First-principles data

compound  symmetry  case  theory  remark  result
VPt3S4Se4  -  Fe substituting for Pt (next to 3 S and 3 Se) in a sheet, 1 in 9  DFT-r2SCAN  -  substitution energy E_sub 0.7 eV
triclinic Ge6S3SeTe2  P1, #1  Sb_Te (site 1 of 2), 1 out of 4  DFT-PBEsol  -  substitution energy E_sub 0.6 eV
trigonal Ru3P2  P-3m1, #164  Ru_P^{0}, 30-atom supercell, P-rich conditions  PET-OMAD-S (machine-learned potential)  -  formation energy E_f 4.7 eV
monoclinic WTiO4 (001)  P2_1, #4  5.1 Å thick  HISS+SOC  doubtful: it includes the strain energy of another functional's geometry  E_surf 1.3 J m⁻²
monoclinic CuAs3O8  C2/m, #12  -  DFT-HSE06  doubtful: it relaxed to a cell whose proportions differ from the given one's by over 8%  calculated width of the largest electronic gap close to EF 1.587 eV; calculated energy gap between occupied and unoccupied states 1.587 eV
tetragonal Pt4GaSn  P4/mmm, #123  Zn_Ga, 1 out of 4  r2SCAN+SOC  doubtful: it includes the strain energy of another functional's geometry  substitution energy E_sub 0.9 eV
tetragonal HfCo4As2  P4_2/mnm, #136  Ga_As, 1 out of 8  DFT-PBEsol  -  substitution energy E_sub 0.6 eV
tetragonal Ag5Cu4 (110)  I4/mmm, #139  8.0 Å thick  MACE-MPA-0 (machine-learned potential)  -  E_surf 0.9 J m⁻²
orthorhombic ordered K0.2Na0.8I  Immm, #71  -  r2SCAN+D3(BJ)-ATM  -  direction-averaged hole mass mh (harmonic mean) 0.876 m0
rhombohedral BaPbF6 (11-20)  R-3, #148  7.4 Å thick  DFT-PBEsol  -  calculated minimum direct band gap 3.366 eV
trigonal MgPb2S3 (10-10)  P-3m1, #164  13.8 Å thick  PET-MAD-S 1.6 (machine-learned potential)  -  E_surf 0.5 J m⁻²
rhombohedral RhCo2Al4  R-3m, #166  V_Rh^{0}, supercell of 28 atoms  DFT-HSE06  -  electronic density of states near the Fermi level (within about 0.4 eV) 0.468 states/eV per atom
Zr5TiN6  P-6  -  DFT-HSE06  doubtful: it includes the strain energy of another functional's geometry  E_f -1.5 eV/atom
Ta6WC7  C2/m  (100) surface, 9.8 Å film  DFT-r2SCAN  -  electronic density of states near the Fermi level (within about 0.2 eV) 0.375 states/eV per atom
orthorhombic InGa2Sb3  Cmc2_1, #36  -  vdW-DF-cx  -  calculated E_gap 0.0 eV
tetragonal Cd3SnSe4  I-42m, #121  -  r2SCAN+D3(BJ)  -  direction-averaged hole mass mh (harmonic mean) 0.774 m0
orthorhombic Sr5Pd2In  Fmmm, #69  Ca_Sr (3-fold site), 1 out of 20  DFT-PBEsol  -  substitution energy E_sub 0.0 eV
Fr2PdBr6  Fm-3m  -  r2SCAN+D3(BJ)+SOC  doubtful: it includes the strain energy of another functional's geometry  E_f -1.3 eV/atom
Ca4Mg  I4/m  (110) surface, 13.6 Å film  DFT-r2SCAN  -  workfunction 2.9 eV
Mg3Ir2ZnSi2  P3m1  neutral Ir vacancy (site 2 of 2), 32-atom cell  r2SCAN+SOC  doubtful  electronic density of states near the Fermi level (within about 0.4 eV) 0.174 states/eV per atom
orthorhombic CaPbHf2O6  Imm2, #44  Ag_Ca, 1 out of 4  DFT-r2SCAN  -  length of lattice vector a 5.776 Å; lattice parameter b 8.047 Å; cell length c 5.743 Å; avg. dopant–NN distance (5 neighbors) 2.577 Å; per-atom volume change ΔV/V0 -0.307 %
hexagonal HfNiAl (10-10)  P-62m, #189  11.8 Å thick  DFT-r2SCAN  -  electronic density of states near the Fermi level (within about 0.2 eV) 0.521 states/eV per atom
β-CuCNS  P6_3mc, #186  Ti_Cu, 1 out of 8  PBEsol+DMFT  -  highest long-lived on-site d-electron moment in the paramagnetic (PM) phase 2.384 Bohr magnetons; maximum instantaneous local moment of a d shell 2.578 Bohr magnetons
monoclinic MnAuSe4  P2/m, #10  -  DFT-HSE06  -  max. atomic spin moment ms 3.797 Bohr magnetons